crystal & space group & case & method & remark & surface energy [J/m²] \\
\hline
ZnGaAl2 & P4/mmm & (211) surface & r²SCAN+rVV10 & - & 0.96 \\
Si$_{4}$BC$_{4}$P(11-20) surface & R3m, No. 160 & - & r²SCAN & - & 3.01 \\
InGaSeS & P63mc & (11-20) surface & r²SCAN+rVV10 & - & 0.84 \\
PrNi5P2 & Immm & (103) surface, no spin & r²SCAN & - & 1.42 \\
TlCu$_{3}$In$_{6}$SiTe$_{13}$(010) surface & P1, No. 1 & - & r²SCAN+rVV10 & may be polar & 0.50 \\
strontium bismuth oxide Sr$_{3}$Bi$_{4}$O$_{9}$ & Cc, No. 9 & (001)-oriented surface & r²SCAN & - & 0.55 \\
hexagonal Rh3AlBi2 & P6_3/mcm & (11-22) surface plane & r²SCAN & - & 0.76 \\
Nb12Ge3Sb & Fm-3 & (210) surface & r²SCAN & - & 2.09 \\
K2PrSbS4 & C2 & (101) surface & r²SCAN & - & 0.28 \\
Ti2PoO6 & Pbcn & (311) surface & r²SCAN & - & 0.81 \\
BeSiP$_{2}$(100) surface & Pca2$_{1}$, No. 29 & - & r²SCAN & - & 1.36 \\
manganese rhodium zirconium telluride MnRhZr$_{2}$Te$_{2}$ & P-4m2, No. 115 & (101)-oriented surface, without spin polarization & r²SCAN+rVV10 & may be polar & 1.62 \\
Mg$_{2}$Sn$_{2}$As$_{3}$P(101) surface & C2, No. 5 & - & r²SCAN+rVV10 & - & 0.83 \\
CuBS$_{2}$(010) surface & Cc, No. 9 & - & r²SCAN & - & 0.49 \\
Os$_{2}$TiAl intermetallic & P6$_{3}$/mmc, No. 194 & (10-13)-oriented surface & r²SCAN & - & 2.06 \\
scandium tantalum nitride Sc$_{4}$TaN$_{5}$ & C2/m, No. 12 & (31-2)-oriented surface & r²SCAN & - & 1.46 \\